formula; system; functional; remark; energy of the P interstitial or interstitialcy above the most stable state of P there [eV]
P diffusion along the coincidence-site-lattice interface between Rh(111) and O-terminated α-quartz SiO₂(0001); commensurate 13:4 interface supercell, rotated 13.9°, SiO₂ strained -1.5%/-1.5%; r2SCAN; "this method missed its lab check; an idealized interface; metastable, as the host can rebuild around the defect"; 0.00